When Mg on B's site next to Mg on B's site in BN (F-43m) (charge -1, spin 1/2, about C2v symmetry, nucleus: B with 4 N at 1.53 to 1.58 Å, 4.05 Å from the atom with the most spin, mean of 2 alike) is calculated with r²SCAN on HSE06 geometries, the quadrupole coupling eQVzz/h of ¹¹B is -0.38 MHz and the net spin on the atom (in its Voronoi cell) is 0.002 electrons.